Calculations on Cu6SnO8 (space group Fm-3m) (at 1.5 GPa) with PBEsol yield a volume of 12.6 Å³ per atom.
With MACE-MPA-0 (machine-learned potential), we obtain for MnFeGe (space group Pmmn) (+2.4% (001) biaxial strain) an energy relative to the unstrained cell of 11.13 meV/atom and a mean in-plane stress, positive in tension of 5.319 GPa.